First-principles data

According to SevenNet-0+D3(BJ) (machine-learned potential), a neutral Li interstitial in HfSiC2 (P-4m2) (32-atom cell, from the pure elements) (remark: doubtful: it relaxed to a cell whose proportions differ from the given one's by over 8%) has an E_form of -0.1 eV.